Formula	Space group	System	Functional	Result
CaSnO3 (calcium metastannate)	No. 221	in the unit cell of CaTiO3	LDA	calculated smallest direct gap 4.628 eV
HfTiNb2O8	No. 121	-	LDA	largest spin moment on one atom 0.165 μB